Computed values

Sc₄NS₃ in Cmmm, #65
functional: PET-MAD-S 1.6 (machine-learned potential)
Hill shear modulus: 74.51 GPa
modulus of elasticity (Hill average): 182.2 GPa
Poisson's ratio νH in the Hill approximation: 0.223
longitudinal sound velocity vl (polycrystalline): 7.460 km s⁻¹
transverse acoustic velocity vT in polycrystalline form: 4.455 km s⁻¹
elastic Debye temperature θD: 582.1 K

V6GeAs in Pm-3
functional: PET-OMat-S (machine-learned potential)
Hill shear modulus: 71.16 GPa
modulus of elasticity (Hill average): 186.4 GPa
second-order elastic constant C11: 259.3 GPa
second-order elastic constant C12: 115.0 GPa
second-order elastic constant C44: 70.51 GPa
Poisson's ratio νH in the Hill approximation: 0.310

InK₂I₅ in C2, #5
functional: PET-MAD-S 1.6 (machine-learned potential)
Hill shear modulus: 2.98 GPa
modulus of elasticity (Hill average): 7.88 GPa
Poisson's ratio νH in the Hill approximation: 0.320
longitudinal sound velocity vl (polycrystalline): 1.804 km s⁻¹
transverse acoustic velocity vT in polycrystalline form: 0.928 km s⁻¹
elastic Debye temperature θD: 84.23 K

PbHgAg₂Te₄ in I4̄2m, #121
functional: PET-OMat-S (machine-learned potential)
Hill shear modulus: 9.86 GPa
modulus of elasticity (Hill average): 27.04 GPa
second-order elastic constant C11: 43.49 GPa
second-order elastic constant C12: 31.93 GPa
second-order elastic constant C13: 30.83 GPa
second-order elastic constant C33: 41.16 GPa

BaCu2 in P6/mmm
functional: MACE-MPA-0 (machine-learned potential)
Hill shear modulus: 18.62 GPa
modulus of elasticity (Hill average): 47.64 GPa
second-order elastic constant C11: 66.08 GPa
second-order elastic constant C12: 30.20 GPa
second-order elastic constant C13: 23.00 GPa
second-order elastic constant C33: 46.48 GPa

Zn₄Mg₃S₇ in R3m, #160
functional: PET-OMat-S (machine-learned potential)
Hill shear modulus: 25.63 GPa
modulus of elasticity (Hill average): 67.62 GPa
second-order elastic constant C11: 104.3 GPa
second-order elastic constant C12: 43.98 GPa
second-order elastic constant C13: 37.07 GPa
second-order elastic constant C33: 115.7 GPa

Sn₃HgPb₂Se₆ in C2/m, #12
functional: PBEsol
Hill shear modulus: 18.30 GPa
modulus of elasticity (Hill average): 47.23 GPa
Poisson's ratio νH in the Hill approximation: 0.290
longitudinal sound velocity vl (polycrystalline): 2.870 km s⁻¹
transverse acoustic velocity vT in polycrystalline form: 1.560 km s⁻¹
elastic Debye temperature θD: 173.6 K

GaSnTlF₆ in P3, #143
functional: rVV10
Hill shear modulus: 11.93 GPa
modulus of elasticity (Hill average): 30.28 GPa
second-order elastic constant C11: 56.30 GPa
second-order elastic constant C12: 33.38 GPa
second-order elastic constant C13: 12.17 GPa

ZnCdMgTeO₆ in R3, #146
functional: SevenNet-l3i5 (machine-learned potential)
Hill shear modulus: 54.49 GPa
modulus of elasticity (Hill average): 142.8 GPa
second-order elastic constant C11: 235.2 GPa
second-order elastic constant C12: 113.2 GPa
second-order elastic constant C13: 72.08 GPa
second-order elastic constant C33: 170.9 GPa

ScPt2Si2 in C2/m
functional: MACE-MPA-0 (machine-learned potential)
Hill shear modulus: 58.65 GPa
modulus of elasticity (Hill average): 157.8 GPa
Poisson's ratio νH in the Hill approximation: 0.345
longitudinal sound velocity vl (polycrystalline): 5.048 km s⁻¹
transverse acoustic velocity vT in polycrystalline form: 2.457 km s⁻¹
elastic Debye temperature θD: 320.9 K

SnAg₂BeTe₄ in I4̄2m, #121
functional: PET-OMat-S (machine-learned potential)
Hill shear modulus: 15.67 GPa
modulus of elasticity (Hill average): 41.72 GPa
second-order elastic constant C11: 53.93 GPa
second-order elastic constant C12: 36.41 GPa
second-order elastic constant C13: 32.73 GPa
second-order elastic constant C33: 59.21 GPa

Al₆CuRh in Fm3̄m, #225
functional: PET-OMAD-S (machine-learned potential)
Hill shear modulus: 29.33 GPa
modulus of elasticity (Hill average): 81.67 GPa
second-order elastic constant C11: 183.3 GPa
second-order elastic constant C12: 97.50 GPa
second-order elastic constant C44: 22.64 GPa
Poisson's ratio νH in the Hill approximation: 0.392